Calculated properties

With SevenNet-l3i5 (machine-learned potential), we obtain for ZrHfSiGeO₈ (I-4m2) an elastic-constant Debye temperature T_D of 566.6 K.

Calculations on AlGaCoRu (P4mm) with DFT (PBE) yield an elastic-constant Debye temperature T_D of 489.8 K.

With PET-OMat-S (machine-learned potential), we obtain for NiNa₂Cl₄ (Pbam) an elastic-constant Debye temperature T_D of 272.7 K.

Calculations on Sn₂GeSi₇C₂ (Cm) with PET-OMat-S (machine-learned potential) yield an elastic-constant Debye temperature T_D of 426.5 K.

Calculations on In₃PAsSb (Cm) with DFT (PBEsol) yield an elastic-constant Debye temperature T_D of 236.8 K.

With SevenNet-l3i5+D3(BJ) (machine-learned potential), we obtain for AlIn3P2O10 (P1) an elastic-constant Debye temperature T_D of 402.8 K.

With MACE-MPA-0 (machine-learned potential), we obtain for Zr₂SrBaO₆ (Fm-3m) an elastic-constant Debye temperature T_D of 530.0 K.

Calculations on In4SiGe3O14 (R-3m) with DFT (PBE) yield an elastic-constant Debye temperature T_D of 528.2 K.

With MACE-MPA-0 (machine-learned potential), we obtain for In₄Pd (Ccce) an elastic-constant Debye temperature T_D of 102.2 K.

With DFT (PBEsol), we obtain for Sn₂CuCo (P-3m1) an elastic-constant Debye temperature T_D of 302.8 K.

Calculations on Ga₂AlIn₅Te₈ (C2) with PET-OMat-S (machine-learned potential) yield an elastic-constant Debye temperature T_D of 152.1 K.

Calculations on ordered In₀.₇₅Ga₀.₂₅Sb (P-43m) with DFT (PBE) (remark: doubtful: the k-mesh, or the interpolation on it, may be too coarse) yield an elastic-constant Debye temperature T_D of 169.9 K.

Calculations on FeW3 (Fm-3m) with DFT (PBEsol) yield an elastic-constant Debye temperature T_D of 357.3 K.

Calculations on CsRbCd2F6 (Fm-3m) with revPBE+D3 yield an elastic-constant Debye temperature T_D of 291.2 K.

With DFT (PBE), we obtain for Ti₂N₂O (Cc) an elastic-constant Debye temperature T_D of 697.4 K.

With DFT (PBEsol), we obtain for CdBi2O6 (Pmn21) an elastic-constant Debye temperature T_D of 344.5 K.